Compound  Symmetry  Case  Method  Surface energy [J/m^2]
Zr2Pd9Hg  No. 123  (001) facet  r2SCAN  1.20
rubidium metatitanate  No. 64  (010) facet  r2SCAN  0.20
Ag4Cd2Al3  No. 38  (131) facet  r2SCAN  0.68
Y3BiS6  No. 206  (110) facet  r2SCAN  0.63
MgGa2SiN4  No. 121  (102) facet  r2SCAN  2.19
Na3SeF  No. 221  (110) facet  r2SCAN  0.43
Zn2Sn2AsP3  No. 5  (10-1) facet  r2SCAN  0.87
YInSe3  No. 36  (010) facet  r2SCAN+rVV10  0.13